{"formula": "KZnSb", "sg": "P63/mmc", "case": "element: Zn", "xc": "r2SCAN+rVV10", "principal EFG component Vzz at Zn [10²¹ V/m²]": 11.25, "EFG asymmetry parameter η at Zn": 0.00, "⁶⁷Zn QCC [MHz]": 33.18, "highest zero-field nuclear quadrupole resonance (NQR) frequency of Zn-67 [MHz]": 9.95}